Calculated properties

According to r2SCAN+rVV10, the reaction ZnEt2 → ZnEt* + Et* (dissociative adsorption) on bare monoclinic ZrO2(-111) (computational cell spanning 1.33 nm^2) (remark: the saddle may be that of another motion) has a saddle-point distance R(Zn···O) of the bond formed in the reaction of 1.84 Å, a saddle-point distance R(C···Zr) of the bond formed in the reaction of 2.34 Å and a saddle-point distance R(Zn···C) of the bond broken in the reaction of 3.34 Å.